Computed values

Crystal & System & Functional & Spin moment inside the atomic spheres of the nitrogen at 5.74 fs [μ_B] & Spin moment inside the atomic spheres of the nitrogen at 13.21 fs [μ_B] & Spin moment inside the atomic spheres of the nitrogen at 25.07 fs [μ_B] & Spin moment inside the atomic spheres of the nitrogen at 41.5 fs [μ_B] & Spin moment inside the atomic spheres of the nitrogen at 61.15 fs [μ_B] \\
\hline
initially adsorbate-free Mo(110) slab with N added at an areal density of 1.2 nm⁻² & recoil ejection of N from the surface, 6.955 eV N recoil perpendicular to and away from the surface, outermost site, 4 N–Mo surface bonds, cell area 0.84 nm², 0 K, one run & r2SCAN molecular dynamics & 0.00 & 0.89 & 1.58 & 1.79 & 1.87 \\